First-principles data

Ge2MoN4 (P63/mmc) was studied in r2SCAN meta-GGA, where its average volume per atom equals 11 Å³ per atom.

CrNi₂Ga₂ (#164) was studied in r2SCAN meta-GGA, where its average volume per atom equals 14 Å³ per atom.

PmTaBr₈ (#2) was studied in r2SCAN meta-GGA, where its average volume per atom equals 36 Å³ per atom.

Within r²SCAN+U, Li₃₆Ni₉Ge₂O₃₁ (#5) is found to have an average volume per atom of 9 Å³ per atom.